Simulation summary

Within rigid-ion Morse (force field), ordered MgSi0.5Ge0.5O3 (P1, no. 1) (-0.75% uniaxial deformation along [001]) (remark: doubtful: it relaxed to a cell whose proportions differ from the given one's by over 8%) is found to have a volume of 10 Å^3/atom.